{"compound": "lithium gallate", "space_group": "I4_1/amd", "method": "r2SCAN", "calculated E_gap [eV]": 4.10, "expt.": "LiGaO2 (orthorhombic, Pna21): band gap = 5.6 eV"}
{"compound": "WMoN2", "space_group": "P6_3/mmc", "method": "PBE", "formation enthalpy [eV per atom]": -0.35}
{"compound": "GdNiSi", "space_group": "P4/nmm", "system": "(100) slab, thickness t = 10.1 Å", "method": "PBEsol", "near-Fermi-level density of states (DOS, window half-width ≈ 0.2 eV) [states/eV per atom]": 0.928, "spin polarization near E_F [%]": 3.35, "largest local magnetic moment (spin contribution) [μ_B]": 6.874}
{"compound": "WMoS2Te2", "space_group": "Cm", "system": "sheet, 1L", "method": "PET-MAD-S 1.6+D3(BJ) (machine-learned potential)", "formation enthalpy [eV per atom]": -0.45}